Computed values

Task: estimate the a collision-limit estimate on ωB97M-V//PBE0-D3(BJ) result for the gas-phase reaction Ti(NHtBu)(OMe)3 → Ti(OMe)3 + NHtBu (remark: not checked against measurements).
Answer: log10 of an upper bound on the high-pressure rate constant in s⁻¹ at 200 °C -12.2, log10 of an upper bound on the high-pressure rate constant in s⁻¹ at 300 °C -6.3 and log10 of an upper bound on the high-pressure rate constant in s⁻¹ at 400 °C -2.1

Q: What does CCSD(T)//ωB97X-D3(BJ) give for the fragmentation of MgS into magnesium and sulfur atoms in the vapor phase (remark: not checked against measurements)?
A: The bond strength (BDE, 0 K) is 2.09 eV.

Q: What does LAK + Landauer transport give for the Σ5 (740)/(810)[001] asymmetric tilt grain boundary in fcc Rh (remark: the same calculation in r2SCAN missed its lab check)?
A: The resistance–area product (RA) is 0.434 fΩ m², the electron reflection coefficient R (mean), (740) side incidence is 50.6 %, the electron reflection coefficient R (mean), (810) side incidence is 51.1 % and the ballistic Landauer conductance per unit area is 1.172 ×10¹⁵ S/m².

Task: estimate the transition-state theory on RPBE with r2SCAN+rVV10's prefactor result for a lone Cu adatom on an Au-doped Cu(100) surface (1/4 of top-layer sites substituted) (remark: not checked against measurements; the added element's arrangement is assumed; the prefactor is assumed, and may be tenfold off).
Answer: adatom-surface atom exchange rate per path at 25 °C 1100 s⁻¹, adatom-surface atom exchange rate per path at 100 °C 89000 s⁻¹, adatom-surface atom exchange rate per path at 250 °C 1.4e+07 s⁻¹ and adatom-surface atom exchange rate per path at 400 °C 2.2e+08 s⁻¹

Task: estimate the ωB97M-V//PBE0-D3(BJ) result for the gas-phase reaction YCl3(PH3) → YCl3 + PH3 (remark: not checked against measurements).
Answer: reaction enthalpy for bond cleavage at 298 K 78.9 kJ mol⁻¹, G(products) − G(reactants) at 298 K and 1 bar 41 kJ mol⁻¹, G(products) − G(reactants) at 500 K and 1 bar 12 kJ mol⁻¹ and G(products) − G(reactants) at 700 K and 1 bar -15 kJ mol⁻¹

Q: What does r2SCAN + T-matrix and Boltzmann transport give for a boron-on-antimony substitution (BSb) in AlSb (aluminium antimonide) (q = -2, no scattering by free electrons or holes) (remark: this method missed its lab check on dopants that give free carriers; the defect's scattering is probably a little low)?
A: The 300 K lattice thermal conductivity at a defect density of 1E17 cm-3 is 62.5 W/mK, the lattice thermal conductivity at 300 K for a defect concentration of 1 × 10¹⁸ cm⁻³ is 60.3 W/mK, the phononic thermal conductivity at 300 K with 1 × 10¹⁹ defects per cubic centimetre is 48.5 W/mK, the κ_latt(300 K) at a defect concentration of 1×10²⁰ cm⁻³ is 25.9 W/mK and the κ_lat(300 K) at a defect concentration of 1×10²¹ cm⁻³ is 9.72 W/mK.

Q: What does r2SCAN give for an yttrium-on-silicon substitution (YSi) in NiSi (nickel monosilicide) (Pnma) (remark: not checked against measurements)?
A: The solution energy of Y relative to bulk Y and bulk Si is 1.17 eV.

Q: What does PBEsol give for a single Cu adatom on 1 ML pseudomorphic Ru/Ir(111) (remark: not checked against measurements; the added element's arrangement is assumed)?
A: The surface migration energy by the hopping mechanism, easiest direction is 0.145 eV.

Task: estimate the PBEsol result for Mo (molybdenum) (Im-3m) (under [100] uniaxial compressive stress).
Answer: true stress in compression at 0.8% strain 3.35 GPa, true stress in compression at 2% strain 8.70 GPa, true stress in compression at 4% strain 17.9 GPa, true stress in compression at 6% strain 27.1 GPa, true stress in compression at 8% strain 35.0 GPa and true stress in compression at 10% strain 39.2 GPa

Task: estimate the r2SCAN+rVV10//rev-vdW-DF2 result for SiCl3 adsorbed on the silicon-terminated (021) face of the C49 polymorph of TiSi2 (a axis shortest, b axis longest) (remark: the same calculation in rev-vdW-DF2 missed its lab check).
Answer: formation energy relative to HCl(g), SiH4(g) and H2(g) -3.39 eV

Q: What does r2SCAN on HSE06 geometries give for a gold-on-silicon substitution (AuSi) in alpha-quartz silicon(IV) oxide (P3221) (charge +1, spin 1, about C1 symmetry, nucleus: O with 1 Si at 1.65 Å and 1 Au at 1.87 Å, 1.87 Å from the atom with the most spin, the higher in isotropic coupling's size of 2 such) (remark: in a test radical the isotropic part was over 25% off the all-electron value)?
A: The ¹⁷O Fermi contact term is -19.6 MHz and the anisotropic part b of the ¹⁷O hyperfine interaction (A∥ = a_iso + 2b) is -25.8 MHz.

Task: estimate the r2SCAN molecular dynamics result for a recoiling N atom in AlN (P63mc) (wurtzite structure, bonded to 4 Al, 192-atom cell at 0 K, kicked along [0.45 -1 0.55 0.56], 32° from pointing at a bonded neighbour, on a line that passes 1.0 Å from the Al atom 1.6 Å ahead).
Answer: maximum displacement of the primary knock-on atom after a recoil of 11.9 eV 1.17 Å, maximum displacement of the primary knock-on atom after a recoil of 17.2 eV 1.72 Å, maximum displacement of the primary knock-on atom after a recoil of 20.6 eV 2.43 Å, maximum displacement of the primary knock-on atom after a recoil of 22.6 eV 3.96 Å and maximum displacement of the primary knock-on atom after a recoil of 24.8 eV 4.15 Å

Task: estimate the r2SCAN result for an O atom (bonded to 3 In; 2.85 Å from the defect) at interstitial H (charge -1; as H on metal; nearest metals In at 1.8 Å, In at 2.0 Å, Ga at 2.8 Å, In at 3.0 Å and Ga at 3.1 Å) in a-InGaO (In:Ga = 3:1) (remark: such values missed their lab check; a learned potential made the glass; usually not the lowest form at this charge).
Answer: ¹⁷O quadrupolar coupling constant C_Q 2.05 MHz and η (EFG) 0.22

Task: estimate the ωB97M-V//r2SCAN+rVV10 result for the reaction Al(hfac)2* + F* + Hhfac(g) → Al(hfac)3* + HF(g) at a top Al atom (originally bonded to 3 F and 3 O) on fluorinated α-Al2O3(0001), with 10.2 F per nm² (in a rebuilt form of the surface, 1.37 nm² cell) (remark: not checked against measurements; a state may be metastable; crowded by its periodic images; the starting site has a lower form; the surface has many rebuilt forms, and lower ones may exist).
Answer: ΔE_uptake of the ligand 0.79 eV

Q: What does ωB97M-V//ωB97X-D3(BJ) give for gaseous C5F12 (name: perfluoropentane)?
A: The E(cation, optimized) − E(cation, neutral geometry) is -0.72 eV.

Task: estimate the r2SCAN result for an O atom (bonded to 2 Ga and 1 Zn; to 1 In, 2 Ga and 1 Zn without the defect; 3.90 Å from the defect) at interstitial H (charge -1; as a hydroxyl; nearest metals Zn at 2.3 Å, Zn at 2.6 Å, Zn at 2.6 Å, In at 2.7 Å and Zn at 2.9 Å) in amorphous InGaZnO4 (cooled at 3 K/ps) (remark: such values missed their lab check; a learned potential made the glass; metals trap two of the electrons, and in HSE06 such forms are almost never as stable as charge +1; includes a lasting rearrangement of the glass).
Answer: ¹⁷O quadrupolar coupling constant C_Q 5.26 MHz and η (EFG) 0.27

Task: estimate the LC-ωPBE-D3(BJ)/SMD//B3LYP-D4 result for H3O⁺-assisted cleavage of the Si–N bond by HF in water for the Si(CH3)(OH)2-NHSiH3 cluster model of SiCN (3 more waters included explicitly, 1 mol dm⁻³ etchant with its components already associated, proceeds associatively) (remark: this method missed its lab check).
Answer: relative Gibbs energy of the pre-reactive complex (25 °C, separated reactants as zero) 7.4 kJ mol⁻¹, first transition-state Gibbs energy referenced to infinitely separated reactants (silicon–fluorine bond formation and 2 hydrogen transfers, 25 °C) 23.8 kJ mol⁻¹, free-energy difference at 25 °C (first intermediate, an adduct, minus separated reactants) -7.1 kJ mol⁻¹, Gibbs free energy of the second intermediate (adduct) relative to the separated reactants at 25 °C -2.4 kJ mol⁻¹ and ΔG(separated reactants → product complex) at 25 °C -63.6 kJ mol⁻¹

Task: estimate the HISS result for an O vacancy in amorphous In-Ga oxide (In:Ga = 2:1) (180-atom sample no. 1, Fermi level at the conduction band minimum, against ½O2) (remark: a learned potential made the glass; not checked against measurements).
Answer: sum of the lowest formation energy and the long-range migration barrier, charge +2 3.60 eV

Task: estimate the r2SCAN-D4//ωB97X-D3(BJ) result for the gas-phase addition pathway from MoO2F2 + CH4 to Mo(CH3O)(OH)F2 (remark: not checked against measurements).
Answer: reaction enthalpy ΔH_r (298 K) 191.4 kJ mol⁻¹

Task: estimate the HISS result for Cl occupying the oxygen site in amorphous 5:1:6 In-Ga-Zn oxide (O site, d(Zn–O) = 1.90, 1.93 Å and d(In–O) = 2.09 Å in the defect-free cell) (remark: a learned potential made the glass; not checked against measurements; one site in one model; includes a lasting rearrangement of the glass).
Answer: energy of the oxygen vacancy filling reaction with half a molecule of Cl2 (defect charge 0 unfilled and +1 filled, Fermi level at the conduction band minimum, negative if favoured) -2.17 eV and energy of the oxygen vacancy filling reaction with half a molecule of Cl2 (defect charge +2 unfilled and +1 filled, Fermi level at the conduction band minimum, negative if favoured) -2.45 eV

Q: What does r2SCAN give for the P_Al substitutional defect at the Al3Sc(111)/Ti(0001) coincidence-lattice interface (A = 0.87 nm² per solute, coincidence lattice of 1:4 surface meshes, azimuthal rotation 0°, Ti strained by -1.6% and -1.6%) (remark: this method missed its lab check; an idealized interface, with no sites tried inside the Ti; a lower structure may exist; a lower, rearranged form isn't counted; the conductor would break within itself first)?
A: The ΔW_sep per solute atom (Rice-Wang), solute on the Al3Sc fracture surface, negative for embrittlement is -0.24 eV and the shift in the work of separation per unit interface area due to segregation, for cleavage leaving the solute on Al3Sc is -0.04 J/m2.

Q: What does r2SCAN+rVV10 give for a freestanding (111)-oriented ZrO2 thin film 8 cation layers thick, cut from the ferroelectric orthorhombic Pca2_1 phase (polar axis ∥ c, double-sided H2O adsorption at 4 per 46 Å² per face) (remark: not checked against measurements)?
A: The effective coordination number (ECN) in cation layer 7, counting from the positively polarised face is 6.6 and the effective coordination number (ECN) in cation layer 8, counting from the positively polarised face is 6.7.

Q: What does r2SCAN give for the 12 non-hydroxyl O atoms (those within 4 Å of the defect) at interstitial H (charge +1; as a hydroxyl; nearest metals In at 2.5 Å, In at 2.6 Å, Zn at 2.7 Å, In at 2.8 Å and Zn at 2.8 Å) in In-Ga-Zn oxide (amorphous, 1:1:2 metal atomic ratio) (remark: not checked against measurements; a learned potential made the glass; without the cell's charged background, about 0.2 eV higher per unit of positive charge)?
A: The average initial-state O 1s BE shift vs. the same atoms in the defect-free cell is 0.08 eV.

Q: What does PBEsol ΔSCF on r2SCAN geometries give for F on O's site next to a vacancy of Mg in MgO (Fm-3m) (charge -1, atom: F with 5 Mg at 2.06 to 2.18 Å, part of the defect) (remark: such values missed their lab check, which had only other elements)?
A: The ΔE_B(F 1s) relative to F_O (q = +1) is -1.21 eV.

Q: What does HSE06 on r2SCAN geometries give for an In atom (bonded to 5 O; to 6 O without the defect; 3.91 Å from the defect) at an O vacancy (charge 0; the missing O was bonded to 3 Ga; nearest metals Ga at 1.5 Å, Ga at 1.7 Å, Ga at 2.6 Å, Ga at 3.4 Å and Zn at 3.4 Å) in In-Ga-Zn oxide (amorphous, 1:2:1 metal atomic ratio) (remark: such values missed their lab check, which had only other elements; a learned potential made the glass)?
A: The ¹¹⁵In nuclear quadrupole coupling constant (C_Q) is 201 MHz.

Q: What does PBE0-D3(BJ) on r2SCAN+rVV10 geometries give for the reaction Si-O + HF → Si-F + H-O of one molecule with one Si-O bond in amorphous Si2N2O (lowest found in a search over such bonds) (remark: barely checked against measurements; a learned potential made the glass; probably about 0.2 eV too low, to judge by coupled cluster on molecules; the molecule may have easier ways to react; the attacked bond doesn't fully break)?
A: The reaction barrier measured from the free molecule and the empty glass is 0.17 eV.

Task: estimate the HSE06//r2SCAN+rVV10 result for the reaction HCl(g) → HCl(surface, split or whole) on HCl/anatase-TiO2(101) (coverage 5.2 nm⁻², clean starting surface) (1.16 nm² surface cell) (remark: not checked against measurements).
Answer: average ΔE of reaction over the coverage range from zero to the present coverage -0.97 eV and interval-averaged reaction energy (coverage from 3.4/nm² to the current coverage) -1.02 eV

Task: estimate the r2SCAN+rVV10 result for EtOH adsorbed on Ru(0001), with a full layer of H in fcc hollows (coverage 0.99 per nm², intact).
Answer: surface deformation energy 0.01 eV, deformation energy of the adsorbate 0.00 eV, interaction energy between the deformed adsorbate and the deformed surface -0.40 eV and non-local van der Waals contribution to the adsorption energy -0.25 eV

Q: What does DD-r2SCAN give for Nb on Si's site in diamond cubic Si (Fd-3m) (in its lowest form at each charge)?
A: The relaxation volume ΔV_rel of the -1 charge state, Fermi energy at the valence band edge is 9.9 Å3, the ΔV_rel (q = -1, E_F = E_C) is 12.6 Å3, the slope of defect formation energy vs. (001) biaxial tensile strain, charge state -1, Fermi level at VBM is -77 meV/% and the strain derivative of the defect formation energy under uniaxial tension along [110], charge state -1, Fermi level at the VBM is -36 meV/%.

Task: estimate the PBEsol + transition-state theory with r2SCAN vibrations result for a surface Si vacancy on Si-terminated TaSi2(10-10) (C40 structure) (top atoms rearranged into the most stable geometry found in the bulk-terminated surface cell) (remark: the same calculation in r2SCAN missed its lab check on pure metals' adatoms; a lower form of the defect may exist; this form of the face wouldn't be stable in equilibrium).
Answer: log10[D_d (cm²/s)] across [010] at T = 300 °C -20.1

Task: estimate the scalar-relativistic r2SCAN result for an isolated neutral As–In atom pair (most stable electronic state found).
Answer: splitting between the two lowest-energy electron configurations found (R = 2 Å) 0.01 eV, splitting between the two lowest-energy electron configurations found (R = 2.2 Å) 0.58 eV and splitting between the two lowest-energy electron configurations found (R = 2.4 Å) 0.26 eV

Q: What does ωB97M-V//ωB97X-D3(BJ) give for the gas-phase dissociation TaOCl2 → TaCl2 + O (remark: not checked against measurements; a ground state's spin is unsure)?
A: The bond strength (BDE, 0 K) is 8.04 eV.